Simulation summary

As5 Rh6 Sr2 [I4/mmm] was studied in r2SCAN meta-GGA, where its plasma frequency equals 3.36 eV, its rms Fermi velocity equals 4.33 ×10⁵ m/s, its resistivity times mean free path equals 19.9 ×10⁻¹⁶ Ω m², its lowest plasma frequency equals 2.63 eV, its highest plasma frequency equals 3.67 eV and its resistivity times mean free path along best axis equals 16.9 ×10⁻¹⁶ Ω m².

C14H15N3O [P21] was studied in r2SCAN+rVV10, where its elastic constant (C44) equals 5.3 GPa, its elastic constant (C55) equals 4.8 GPa, its elastic constant (C66) equals 6.8 GPa, its elastic constant (C15) equals -1.2 GPa, its elastic constant (C25) equals -1.0 GPa and its elastic constant (C35) equals 4.7 GPa.